Simulation summary

With r2SCAN+rVV10, we obtain for 3-hexyne adsorbed on 4H-SiC(0001), with one OH on each top Si atom (molecular adsorption, coverage 1.02 nm⁻²) (remark: an idealized termination) a shortest nonbonded distance from C of the adsorbed species to H of the substrate surface of 2.46 Å.

Calculations on RuCpEt(CO)2 adsorbed on β-Si3N4(0001) with 6.0 F and 6.0 NH per nm² (molecular adsorption, coverage 0.67 nm⁻²) with r2SCAN+rVV10 yield a shortest nonbonded distance from C of the adsorbed species to H of the substrate surface of 2.47 Å and a largest Δr(Ru–C) upon adsorption of 0.015 Å.

With r2SCAN+rVV10, we obtain for Mo(NMe2)4 adsorbed on diamond(100)-(2×1), with one H on each dimer atom (molecular adsorption, coverage 0.99 nm⁻²) a shortest nonbonded distance from C of the adsorbed species to H of the substrate surface of 2.62 Å.

With r2SCAN+rVV10, we obtain for C2H4 adsorbed on dried amorphous SiO2, with strained, exposed Si and 1.4 free OH per nm² (coverage 0.69 per nm², intact) (remark: one small patch, and a learned potential made the glass; the surface is metastable, as it has a lower form; at best metastable, as a reacted form is lower in r2SCAN+rVV10) a shortest nonbonded distance from C of the adsorbed species to H of the substrate surface of 2.28 Å, a largest change in carbon-carbon bond length on adsorption of 0.003 Å and a largest Δr(C–H) upon adsorption of 0.002 Å.